Compound & System & Theory & Shortest bond of Sc (at its best place at the wall) [Å] & Bader charge of Sc (at its best place at the wall) [e] & Shortest bond of Sc (in its preferred domain) [Å] & Bader charge of Sc (in its preferred domain) [e] \\
\hline
Sc in place of Al at the 180° domain wall on (10-10) in wurtzite AlN & the zigzag inversion boundary IDB*, at +2% biaxial strain across the polar axis, charge 0, one defect per 93 Å² of wall & r2SCAN+rVV10 & 2.05 & 1.90 & 2.06 & 1.90 \\